{"compound": "Ba3SrIn4O10", "space_group": "P42/mmc", "method": "r2SCAN meta-GGA", "ΔEf [eV per atom]": -2.30}
{"compound": "Ta4In2O11", "space_group": "R-3c, no. 167", "method": "r2SCAN meta-GGA", "volume per atom [A^3/atom]": 12.6}
{"compound": "CaCs4I6", "space_group": "R-3c, no. 167", "method": "r2SCAN+rVV10", "ΔEf [eV per atom]": -1.82}
{"compound": "Mg3N2 (magnesium nitride)", "space_group": "Ia-3, no. 206", "system": "H_{i} defect", "method": "r2SCAN, against HSE06's band edges", "donor ionization energy ΔED from the conduction band edge [eV]": 0.21, "deepest defect level measured from the nearest band edge [eV]": 0.21, "defect acceptor level above the valence band edge [eV]": 2.54, "ΔE_form(H_i, q = +1) at the VBM [eV]": -0.97}
{"compound": "Si9O4N7", "space_group": "P21", "system": "(10-2) surface", "method": "r2SCAN meta-GGA", "remark": "may be polar", "surface energy per unit area [J/m^2]": 2.50}
{"compound": "LuScB2O6", "space_group": "R-3, no. 148", "method": "r2SCAN meta-GGA", "volume per atom [A^3/atom]": 10.6}
{"compound": "Y4AlO10As", "space_group": "Cc, no. 9", "system": "(20-1) surface plane", "method": "r2SCAN meta-GGA", "surface energy per unit area [J/m^2]": 1.14}
{"compound": "Ti8Cd4N7", "space_group": "R-3m, no. 166", "method": "r2SCAN meta-GGA", "modulus of rigidity (G) [GPa]": 85, "E-modulus [GPa]": 214}
{"compound": "AuTi", "space_group": "P4/nmm, no. 129", "method": "r2SCAN meta-GGA", "ΔEf [eV per atom]": -0.41}
{"compound": "Ta3NbNi2", "space_group": "Fd-3m", "method": "r2SCAN meta-GGA", "volume per atom [A^3/atom]": 15.6}
{"compound": "Cr4LiN5", "space_group": "P-1, no. 2", "system": "(1-22) surface plane", "method": "r2SCAN meta-GGA", "surface energy per unit area [J/m^2]": 1.22}
{"compound": "Au2Nb2C", "space_group": "P-3m1, no. 164", "method": "r2SCAN meta-GGA", "volume per atom [A^3/atom]": 15.7}
{"compound": "Ho2Zn6Si3", "space_group": "P-62m", "method": "r2SCAN meta-GGA", "calculated density [g cm⁻³]": 7.18, "energy relative to competing phases [meV atom⁻¹]": 5, "electronic density of states at the Fermi level N(EF) [per eV per atom]": 0.16}
{"compound": "Ru3Zr4Mg2Na2", "space_group": "I4/mmm, no. 139", "method": "r2SCAN meta-GGA", "calculated density [g cm⁻³]": 5.32, "energy relative to competing phases [meV atom⁻¹]": 79, "E_coh per atom [eV per atom]": 4.61, "electronic density of states at the Fermi level N(EF) [per eV per atom]": 0.43}
{"compound": "Ra2Ni9B6", "space_group": "R-3c", "method": "r2SCAN meta-GGA", "surface energy of the most stable facet and termination [J/m^2]": 0.59}
{"compound": "sulvanite-type copper tantalum sulfide", "system": "Hf_{Ta} defect", "method": "the study of a defect (r2SCAN, against HSE06's band edges)", "mid-gap defect formation energy in the most favourable chemical-potential limit [eV]": 0.52}